DFT results

Formula, Space group, Case, Functional, Remark, Result
amorphous HfF4, -, "ligand transfer F* + Al(C2H5)3 → C2H5* + AlF(C2H5)2, which hands C2H5 to a top Hf atom (originally bonded to 6 F), 1.39 nm² cell", rev-vdW-DF2//r2SCAN+rVV10, r2SCAN+rVV10 missed its lab check on barriers; a higher saddle may lie on the way; a lower path may exist; a more strongly bound state lies off this path; one site of one small amorphous model, "effective activation energy Ea,eff (largest uphill climb from any state to a later one, desorption included) 1.71 eV"
amorphous gallium-zinc oxide (5:1 Ga:Zn), -, "Ga atom (bonded to 4 O; 3.20 Å from the defect) at interstitial H (charge -1; as H on metal; nearest metals Ga at 1.6 Å, Ga at 2.3 Å, Ga at 2.6 Å, Ga at 3.0 Å and Ga at 3.2 Å)", r²SCAN, "not checked against measurements; a learned potential made the glass; usually not the lowest form at this charge; without the cell's charged background, about 0.2 eV higher per unit of positive charge; with the core hole its sign may differ", "Ga 1s binding energy shift in the initial-state approximation, relative to the Ga mean in the pristine film 0.02 eV; Ga 1s BE shift (initial state only, same atom, defective minus pristine) -0.01 eV"
hexagonal WC, "P-6m2, no. 187", "WC structure, uniaxial tensile stress along [2-1-10] superimposed on a constant 4 GPa hydrostatic pressure, stress and strain measured from the pressurized state", r²SCAN, not checked against measurements, ideal tensile strength (first maximum of the true stress) 70.3 GPa; nominal tensile strain at the stress maximum 25 %
Cl diffusion along the Σ5 (001) twist grain boundary in fcc Rh, -, -, RPBE, the same calculation in r2SCAN missed its lab check; may depend on the cell's width, energy barrier for Cl interstitial or interstitialcy migration along [310] 1.16 eV; energy barrier for Cl interstitial or interstitialcy migration along [-130] 1.16 eV
(101)-oriented alpha-cristobalite SiO2 with 4.9 Q3 Si-OH surface sites per nm², -, "band of the bend of OH bonded to Hf and Si (one mode per cell) at the reacting site after the step O-HfCl3* + H2O2 → O-HfCl2(OOH)* + HCl (earlier: HfCl4 binds at O-H and loses Cl as HCl), supercell cross-section 1.6 nm²", r2SCAN+rVV10, not checked against measurements; the product may have lower forms, "integrated IR absorption intensity per cell, polarised along the surface normal 110 km/mol"
4H-SiC, "P63mc, no. 186", "complex of F incorporated on the C sublattice and vanadium incorporated on the Si sublattice, 4H polytype, charge +1, spin 3/2, on the hexagonal site of C and the quasi-cubic site of Si, about C1 symmetry, nucleus: V with 3 C at 2.00 to 2.04 Å and 1 F at 2.05 Å, part of the defect and with the most spin", HSE, "not checked against measurements; this charge is never the stable one; a state with opposed spins is lower; the ground state is unsure; the sign means little, as η is near 1", eQV_zz/h (⁵¹V) -5.82 MHz; EFG asymmetry parameter η 0.92
amorphous InGaZnO4 surface with OH at an areal density of 6.9 nm⁻², -, "N atom (in C8H20N2OTa; bonded to 2 C and Ta) of the adsorbed product of the step O-Ta(NtBu)(NEt2)2* + H2O → O-Ta(NtBu)(NEt2)(OH)* + HNEt2 (earlier: Ta(NtBu)(NEt2)3 binds at O-H and loses NEt2 as HNEt2), θ = 0.86 nm⁻²", HSE06 ΔSCF on r2SCAN+rVV10 geometries, "not checked against measurements; one small patch, and a learned potential made the glass; the surface is metastable, as it has a lower form; the product may have lower forms", N 1s CLS vs. N bonded to 2 C and Ta in the free Ta(NtBu)(NEt2)3 molecule -0.81 eV
gas-phase protolysis SiH(N(CH3)2)3 + HCOOH → Si(N(CH3)2)3(OCHO) + H2, -, -, ωB97X-D3(BJ), -, S(TS) − S(separated reactants) at 298 K and 1 bar on the singlet spin surface -191.0 J/(mol K); ΔE_ZPE (singlet TS minus separated reactants) 1.0 kJ mol⁻¹
Si, -, "complex of substitutional Au and substitutional Sb, charge +1, spin 1/2, about Cs symmetry, nucleus: Sb with 3 Si at 2.53 to 2.54 Å and 1 Au at 2.61 Å, part of the defect, 4.08 Å from the atom with the most spin", PBEsol on HSE06 geometries, the ground state is unsure, ¹²¹Sb nuclear quadrupole coupling constant 253 MHz; integrated spin magnetization in the atom's Voronoi volume 0.016 electrons
a single Sb adatom at a close-packed step of Cu(100), -, -, r2SCAN+rVV10, this method missed its lab check on barriers, "upper-terrace surface diffusion activation energy, hop mechanism 0.690 eV; step-edge diffusion barrier (hopping along the step's foot) 0.305 eV; descent saddle-point energy for the hop mechanism, relative to the upper-edge adsorption site 1.207 eV; ΔEES for the hopping mechanism, ETS(descent) − ETS(terrace) 0.474 eV; exchange barrier for interlayer transport down the step, measured from the upper-edge site 0.602 eV; EES (exchange), descent saddle relative to terrace saddle -0.130 eV"
"amorphous mixed oxide of indium, gallium and zinc in the atomic proportions 1:1:2", -, "11 O atoms (those within 4 Å of the defect) at an O vacancy (charge +2; the missing O was bonded to 2 In, 1 Ga and 1 Zn; nearest metals In at 2.3 Å, Zn at 2.5 Å, Ga at 2.8 Å, In at 2.8 Å and Ga at 3.0 Å)", r²SCAN, "not checked against measurements; a learned potential made the glass; without the cell's charged background, about 0.2 eV higher per unit of positive charge", average initial-state O 1s core-level binding energy shift relative to the same atoms in the defect-free structure 0.21 eV
beta-Ga2O3, -, "complex of Ca incorporated on the Ga sublattice and Cl incorporated on the O sublattice, charge +1, spin 1/2, on the O site with 3 Ga at a mean 1.91 Å and the Ga site with 6 O at a mean 2.00 Å, about C1 symmetry, nucleus: Ca with 5 O at 2.11 to 2.36 Å and 1 Cl at 2.55 Å, part of the defect, 2.36 Å from the atom with the most spin", HSE, the isotropic part lacks core polarization, Ca-43 hyperfine principal value with the smallest modulus 1.95 MHz; Ca-43 hyperfine principal value with the intermediate modulus 2.52 MHz; principal ⁴³Ca hyperfine coupling largest in magnitude 2.62 MHz